MnFeGe (space group Pmmn), Os-for-Fe substitution (Os_Fe), 1 out of 8 / GGA-PBEsol / energy of substitution: 1.13 eV
ZnNi2Se4 (space group I4_1/amd), Ga-for-Zn substitution (Ga_Zn), 1 out of 4 / r²SCAN / energy of substitution: 0.03 eV
Ta5Si3 (pentatantalum trisilicide) (space group Fmmm), In-for-Si substitution (In_Si) (10-fold site), 1 out of 12 / HSE / energy of substitution: 2.01 eV
HgZnSTe (space group P2), As-for-Te substitution (As_Te) (next to 1 Hg and 3 Zn), 1 out of 6 / SOGGA (remark: doubtful: it includes the strain energy of another functional's geometry) / energy of substitution: 0.94 eV
Sr2PtPd3 (space group R-3m), Ni-for-Pt substitution (Ni_Pt), 1 out of 4 / LDA (remark: doubtful: it includes the strain energy of another functional's geometry) / energy of substitution: 1.31 eV
V3W5 (space group Im-3m), Zr substituting for W (next to 8 W), 1 in 20 / PET-OMat-S (machine-learned potential) / energy of substitution: 1.38 eV
Fe2Co5Ge (space group Pbam), Sb-for-Ge substitution (Sb_Ge), 1 out of 4 / LDA (remark: doubtful: it includes the strain energy of another functional's geometry) / energy of substitution: 1.12 eV
Ta4N5 (space group I4/m), Se substituting for N (5-fold site), 1 in 20 / HSE (remark: doubtful: it includes the strain energy of another functional's geometry) / energy of substitution: 4.14 eV
cubic antiperovskite Ca3GeO, Ba-for-Ca substitution (Ba_Ca), 1 out of 21 / r²SCAN+rVV10 (remark: doubtful: it includes the strain energy of another functional's geometry) / energy of substitution: 1.02 eV
SrV2O6 (strontium metavanadate) (space group C2/m), Ag-for-Sr substitution (Ag_Sr), 1 out of 6 / HSE (remark: doubtful: it includes the strain energy of another functional's geometry) / energy of substitution: 7.54 eV
BaLaAu2Zn2 (space group P-3m1), Ga-for-Zn substitution (Ga_Zn), 1 out of 8 / AM05 (remark: doubtful: it includes the strain energy of another functional's geometry) / energy of substitution: -0.46 eV
Sr8Sb5Te (space group I-4), Bi substituting for Sb (site 1 of 2), 1 in 10 / r²SCAN / energy of substitution: 0.34 eV
Mn3SnC (space group Pm-3m), N-for-C substitution (N_C), 1 out of 7 / GGA-PBEsol / energy of substitution: -0.94 eV
Cu3PSSe3 (space group Cm), Cl substituting for Se (site 1 of 2), 1 in 12 / r²SCAN+SOC (remark: doubtful: it includes the strain energy of another functional's geometry) / energy of substitution: -0.31 eV
BaCa2Au2 (space group I4/mmm), Cd substituting for Au, 1 in 10 / AM05 (remark: doubtful: it includes the strain energy of another functional's geometry) / energy of substitution: 0.98 eV
B3As2Sb (space group I-4m2), Si-for-As substitution (Si_As), 1 out of 10 / MACE-MPA-0 (machine-learned potential) / energy of substitution: 0.53 eV